Within r2SCAN, a Cd interstitial defect (Cd(i)) in Ca4Pd3Cu (No. 25) is found to have a difference in total cell magnetic moment (with minus without one interstitial Cd atom) of 0.00 Bohr magnetons.